Calculated properties

Calculations on Cu5FBr4 (I4/mmm) (at 9 GPa) with WC yield a density of states within about 0.2 eV of the Fermi level of 0.042 states/eV per atom.

With PET-OMat-S (machine-learned potential), we obtain for GaRu2Al (Fm-3m) (remark: without LO-TO splitting) a top optical phonon of 303 cm⁻¹.